Computed values

We ran BEEF-vdW on the (001) surface plane of dihafnium nitride (Hf2N) (space group Pnnm, orthorhombic) (film 8.0 angstroms in thickness) and found that its work function is 3.54 eV.
We ran r2SCAN on a (10-11) film of PtAg2 intermetallic (thickness ≈ 11 Å, indexed as {511} in the underlying cubic cell) and found that its work function is 4.60 eV.
When a (001) film of Ti2Rh3 intermetallic (about 8 Å thick, with nickel in place of the outermost rhodium) is calculated with PBEsol, the work function is 5.04 eV.
We ran PBEsol on the (110) surface of Zr3AuC (space group Cmcm) (6.5 Å film) and found that its work function is 3.21 eV.
When the (100) surface plane of Pt2CuGa intermetallic (space group I4/mmm, tetragonal) (film 4.0 angstroms in thickness) is calculated with LDA, the work function is 5.26 eV.
We ran optPBE-vdW on the (100) surface plane of WCo2Ni intermetallic (space group I-4m2, tetragonal) (film 3.5 angstroms in thickness) (remark: doubtful) and found that its work function is 4.88 eV.
When a (10-10) film of MgIr2Sn2 intermetallic (~12 Å thick, indexed on the ordered crystal's axes) is calculated with mTASK, the work function is 4.22 eV.
When the (010) surface plane of Fe3Ni intermetallic (space group Immm, orthorhombic) (film 9.8 angstroms in thickness) is calculated with mBEEF, the work function is 4.70 eV.
We ran r2SCAN on a (001) film of Pd8Al intermetallic (about 8 Å thick, with silicon in place of the outermost aluminum) and found that its work function is 4.94 eV.
We ran r2SCAN on the (110) surface plane of IrRh2Pt intermetallic (space group P4/mmm, tetragonal) (film 5.7 angstroms in thickness) and found that its work function is 5.25 eV.
When the (11-20) surface plane of tantalum tungsten molybdenum phosphide TaWMo2P4 (space group P3m1, trigonal) (film 6.4 angstroms in thickness) is calculated with HSE06, the work function is 4.46 eV.
When a (100) film of Zn2In3 (about 11 Å thick) is calculated with r2SCAN, the work function is 4.17 eV.
We ran LDA on the (100) surface plane of WRhPt intermetallic (space group I4mm, tetragonal) (film 4.1 angstroms in thickness) and found that its work function is 4.62 eV.
We ran HSE06 on the (100) surface plane of MoPt4 intermetallic (space group I4/m, tetragonal) (film 15.5 angstroms in thickness) and found that its work function is 5.21 eV.
When a (001) film of CrP4 (about 11 Å thick) is calculated with vdW-DF-cx, the work function is 5.31 eV.
When the (101) surface of EuFe2P2 (space group I4/mmm) (3.5 Å film) is calculated with PBEsol+U+SOC, the work function is 4.68 eV.